Calculated properties

aluminum- and gallium-doped Pca2_1 Hf₀.₅Zr₀.₅O₂ with the two dopants on 6.25% and 6.25% of the cation sites respectively and 3.12% of the O sites vacant for charge compensation, stress-free, one quasi-random Hf14Zr14Al2Ga2O62 cell, uniform polarization reversal with oxygen crossing the cation planes, through Pbcm by LDA (remark: the same calculation in r2SCAN+rVV10 missed its lab check; the polar phase is strongly distorted; includes an atom's hop to another site; real films switch at far lower fields) -> intrinsic coercive field from the path's steepest slope (forward) 22.8 MV/cm, intrinsic coercive field from the path's steepest slope (backward) 13.8 MV/cm
a-In–Ga–Zn–O with cation ratio In:Ga:Zn = 5:1:6, O atom (bonded to 1 In, 1 Ga and 2 Zn; 2.86 Å from the defect) at interstitial H (charge +1; as a hydroxyl; nearest metals Zn at 2.5 Å, In at 2.5 Å, Ga at 2.6 Å, Zn at 2.7 Å and Zn at 3.0 Å) by HSE06 on r²SCAN geometries (remark: such values missed their lab check; a learned potential made the glass; includes a lasting rearrangement of the glass) -> quadrupole coupling C_Q of ¹⁷O -2.11 MHz
P at the Mo(110)/TiN(001) coincidence interface, one solute atom per 0.84 nm², matched at 12:10 surface cells, rotated by 26.2°, TiN strained by -1.9% and -4.1% by RPBE (remark: not checked against measurements; an idealized interface, with no sites tried inside the TiN) -> segregation energy from a substitutional site in bulk Mo (negative if bound) (most stable site) -2.79 eV
3-layer stack of GaS in AbbA CaaC AccA stacking, sites lettered from the bottom, anions in capitals by LDA (remark: not checked against measurements) -> valence band maximum relative to the vacuum above -5.897 eV, conduction band minimum relative to the vacuum above -4.172 eV
amorphous In-Ga-Zn oxide (In:Ga:Zn = 1:4:1), O atom (bonded to 4 Ga; 3.62 Å from the defect) at an O vacancy (charge 0; the missing O was bonded to 3 Ga; nearest metals Ga at 1.6 Å, Ga at 1.7 Å, Ga at 2.4 Å, Ga at 2.8 Å and Ga at 3.2 Å) by r2SCAN (remark: such values missed their lab check; a learned potential made the glass) -> quadrupole coupling C_Q of ¹⁷O 2.83 MHz, field-gradient asymmetry η 0.53
rearranged OH-terminated amorphous Al₂O₃ with 3.6 OH/nm² replaced by Br, 1.11 nm² cell by r²SCAN+rVV10 (remark: a rebuilt layer, which a real surface needn't reach; one patch of a glass that a learned potential made) -> shift of the vacuum level from the unmodified surface (against the potential deep in the slab) 2.52 eV
(0001) surface of β-Si₃N₄ bearing 6.0 NH₂ and 6.0 NH per square nanometer, band of the N-H stretch of weakly hydrogen-bonded NH bonded to two Si (one mode per cell) at the reacting site after the step N-H* + MoF6 → N-MoF5* + HF, 1.5 nm² cell by r²SCAN+rVV10 (remark: not checked against measurements; the product may have lower forms) -> infrared intensity (per cell, field normal to the surface) 17 km/mol
Co(0001) (clean surface), reaction Ru(tmm)(CO)3 → Ru(tmm)(CO)2* + CO* (Ru(tmm)(CO)3 = tricarbonyl(trimethylenemethane)ruthenium), 0.84 nm² cell by RPBE//r²SCAN+rVV10 (remark: r2SCAN+rVV10 missed its lab check on barriers; the adsorbed molecule has a nearly broken bond) -> activation barrier (from the adsorbed state) 0.39 eV
clean silicon (001) 2×1 surface with one phosphorus atom just beneath the site, reaction SiH2Cl2(g) → SiHCl2* + H* (dissociative adsorption) at the two atoms of one dimer (bare Si and bare Si), 2.36 nm² cell by RPBE//r²SCAN+rVV10 (remark: not checked against measurements) -> adsorption energy before reaction (negative if bound) 0.19 eV, reaction energy (from the separated reactants to the product) -1.63 eV
wurtzite AlN alloyed with Be and Ti at 12.5% and 12.5% of the cation sites, respectively, stress-free, one quasi-random Al36Be6Ti6N48 cell, single domain by LDA (remark: not checked against measurements) -> elastic constant C11 361 GPa, elastic constant C12 150 GPa, elastic constant C13 131 GPa, elastic constant C33 268 GPa, elastic constant C44 109 GPa
cubic boron nitride (space group F-43m), F_{N} center, neutral by PBEsol (remark: from a small supercell, whose images affect the defect strongly) -> distance from F to B (the nearest B) 1.61 Å, distance from F to B (the 2nd to 4th nearest B) 1.90 Å
short-circuited ZrB₂(0001)/Al₀.₇₅Sc₀.₂₅N(0001)/ZrB₂(0001) capacitor with a wurtzite film and Zr-terminated electrodes, 8 cation planes thick, ordered alloy with zigzag chains of the rarer cation, AlB2-type ZrB2 strained to fit the film, abrupt single-domain model by TASK on r²SCAN+rVV10 geometries (remark: the same calculation in r2SCAN+rVV10 missed its lab check; carriers spilled into the film in r2SCAN+rVV10, so barriers and fields reflect a pinned band edge, not the interface; includes any change in the interface's bonding) -> change in the electron barrier on polarization switching (pointing away from the electrode minus toward it) -2.20 eV
amorphous indium-gallium oxide (1:2 In:Ga), Ga atom (neighbours O at 1.79, 1.88 and 1.89 Å; nearest metal Ga at 2.73 Å; 2.04 Å from the defect) with the most spin in its sphere at an O vacancy (charge +1; the missing O was bonded to 3 Ga; nearest metals Ga at 1.8 Å, Ga at 2.0 Å, Ga at 2.2 Å, In at 3.3 Å and Ga at 3.4 Å) by r2SCAN (remark: not checked against measurements; a learned potential made the glass; this method's Ga and In couplings were 30 to 70% too small in two measured radicals; the isotropic part lacks core polarization; this form is never the stable one in HSE06) -> isotropic ⁶⁹Ga hyperfine coupling 1597 MHz, principal ⁶⁹Ga hyperfine value (smallest in size) 1532 MHz, principal ⁶⁹Ga hyperfine value (middle in size) 1535 MHz, principal ⁶⁹Ga hyperfine value (largest in size) 1724 MHz
SiH₃CH₃ surface species on a NbSi₂(10-12) slab with silicon termination by optB88-vdW//rev-vdW-DF2 (remark: the same calculation in rev-vdW-DF2 missed its lab check on binding energies) -> harmonic free energy of adsorption at 10 Pa (200 °C) 0.50 eV, harmonic free energy of adsorption at 10 Pa (300 °C) 0.75 eV, harmonic free energy of adsorption at 10 Pa (400 °C) 1.00 eV
amorphous In-Ga-Zn oxide (In:Ga:Zn = 2:1:2), O atom (bonded to 1 Ga and 3 Zn; 3.83 Å from the defect) at interstitial H (charge +1; as a hydroxyl; nearest metals Ga at 2.3 Å, Ga at 2.3 Å, Zn at 2.7 Å, In at 2.8 Å and Zn at 3.0 Å) by LAK on r²SCAN geometries (remark: such values missed their lab check; a learned potential made the glass) -> quadrupole coupling C_Q of ¹⁷O -1.24 MHz
molybdenum, diffusion of the In_{Mo}-V_{Mo} complex, path: the lowest for long-range travel by RPBE -> migration barrier 1.50 eV